DFT results

PBEsol predicts that Al1 Cd2 K1 Se4 (I-4, tetragonal) (at p = 2 GPa) (remark: doubtful) has a mean clamped-ion dielectric constant of 6.000 and a direction-averaged n(0) of 2.450.

EV93 predicts that Au1 C2 K1 (P4_2/mmc, tetragonal) ((001) plane strained biaxially by -2.4%) has a mean clamped-ion dielectric constant of 4.098, a direction-averaged n(0) of 2.024 and an extraordinary minus ordinary refractive index of -0.474.